Calculated properties

Calculations on a slab cut parallel to the (001) plane of MnNi2 (about 11 Å thick ({100} on the underlying cubic axes)) with BEEF-vdW yield a work function of 4.8 eV.

Calculations on the (001) surface of HfPtPd2 (Cmcm) (4.6 Å film) with LDA yield a work function of 5.2 eV.

Calculations on TiPtAu (001) (P4/nmm) (8.5 Å film) with TM yield a work function of 5.0 eV.

Calculations on a slab cut parallel to the (11-20) plane of LiCrSe2 (about 7 Å thick ({110} on the underlying cubic axes), with Cu for the outermost Li) with WC yield a work function of 4.9 eV.

Calculations on Mg2LaPd (010) (Cmcm) (10.4 Å film) with PBEsol yield a work function of 2.9 eV.

Calculations on a sheet of Hf3SnSe8 (P2/m) (2 layers) with optB86b-vdW yield a work function of 5.9 eV.

Calculations on Sr3Al2Sn4 (010) (C2/m) (6.8 Å film) with v2-sregTM yield a work function of 3.3 eV.

With OFR2, we obtain for CoGa2Al6 (10-10) (P-62m) (17.8 Å film) a work function of 4.3 eV.